Calculated properties

With r²SCAN+rVV10 with HSE06 band edges, we obtain for Na2O(111) with a Tl(0001) overlayer an electron barrier of 1.61 eV.

Calculations on a NbS2 contact to ML HfSe2 with r²SCAN+rVV10 with HSE06 band edges (remark: this method failed a lab check: a barrier's change between two contacts, against spectra) yield an electron barrier of 1.157 eV and a hole barrier of -0.021 eV.

With r²SCAN with hybrid band edges, we obtain for the amorphous ScTaO4/ML MoS2 insulator-semiconductor interface (remark: a learned potential made the glass; this method failed its lab check) an electron barrier of 1.672 eV and a hole barrier of 1.987 eV.

Calculations on the amorphous Nd0.6Sc0.4O1.29N0.14/ML WSe2 insulator-semiconductor interface with r²SCAN with hybrid band edges (remark: a learned potential made the glass; this method failed its lab check; 4f levels left out) yield an electron barrier of 2.595 eV and a hole barrier of -0.166 eV.